First-principles data

1. VNi<sub>2</sub>Pt<sub>2</sub> (space group C2/c): DFT-r2SCAN vanadium site moment -0.26 μB, nickel site moment 0.13 μB
2. Cr<sub>2</sub>PaSe<sub>6</sub> (space group C2/m): r2SCAN+rVV10 chromium site moment 2.83 μB, protactinium site moment 0.11 μB
3. CmSiS<sub>3</sub> (space group P2<sub>1</sub>/c): DFT-r2SCAN Cm magnetic moment 6.74 μB
4. UPu<sub>2</sub>S<sub>5</sub> (space group Pnma): DFT-r2SCAN uranium site moment 1.82 μB, plutonium site moment 4.82 μB
5. HfMnSb<sub>2</sub> (space group P-3m1): DFT-r2SCAN hafnium site moment 0.11 μB, manganese site moment 4.07 μB, antimony site moment -0.05 μB
6. SrInMoF<sub>6</sub> (space group P-31c): r2SCAN+U molybdenum site moment 1.76 μB
7. Sr<sub>2</sub>MnV<sub>2</sub>O<sub>8</sub>(OH) (space group P2<sub>1</sub>): r2SCAN+U manganese site moment 3.34 μB
8. CsEuZnO<sub>3</sub> (space group Cmcm): DFT-r2SCAN europium site moment 6.00 μB
9. U<sub>2</sub>Ni<sub>21</sub>B<sub>6</sub> (space group Fm-3m): DFT-r2SCAN uranium site moment 0.48 μB
10. Li<sub>2</sub>ScPuSe<sub>4</sub> (space group P2/m): DFT-r2SCAN scandium site moment 0.03 μB, plutonium site moment 4.77 μB
11. SrScNi10 (space group Pmmm): DFT-r2SCAN strontium site moment -0.04 μB, scandium site moment -0.12 μB
12. TiFe4Rh (space group F-43m): DFT-r2SCAN titanium site moment -0.91 μB, iron site moment 2.73 μB, rhodium site moment 0.95 μB